With r²SCAN, we obtain for ZnGa2SnO6 in R3, #146 (spin polarization neglected) an enthalpy of formation of -1.89 eV/atom. Calculations on Y2Fe3CoGe4 in P-4m2, #115 with r²SCAN yield an enthalpy of formation of -0.47 eV/atom. With r²SCAN, we obtain for SrSO4 in Pbcn a net spin moment of 0.00 μ_B/atom. With r2SCAN+U, we obtain for CuVF4 in P-1, #2 a crystal density of 4.07 g/cm^3 and an energy relative to competing phases of 46 meV/atom.